DFT results

crystal & space group & case & method & remark & substitution energy E$_{sub}$ [eV] \\
\hline
Li₂GeZrSe₄ & P2/m, monoclinic & Sb substituting for Se (Sb(Se)) (next to 1 Ge, 3 Li and 2 Zr), 1 out of 16 & r²SCAN+SOC & doubtful: it includes the strain energy of another functional's geometry & 2.45 \\
2H-SnS$_2$ & - & Co at the Sn position (Co$_{\mathrm{Sn}}$), on 1 of 9 sublattice sites & r2SCAN meta-GGA & doubtful: it includes the strain energy of another functional's geometry & 1.34 \\
rhombohedral Mg$_2$PbMnO$_6$ & R3, No. 146 & Sb at the Mg position (Sb$_{\mathrm{Mg}}$) (site 1 of 2), on 1 of 8 sublattice sites & AM05 & doubtful: it includes the strain energy of another functional's geometry & 2.52 \\
trigonal RuNi$_2$Al$_3$ & P-3m1, No. 164 & Si at the Al position (Si$_{\mathrm{Al}}$) (next to 6 Ni and 2 Ru), on 1 of 18 sublattice sites & GGA-PBEsol & - & 0.16 \\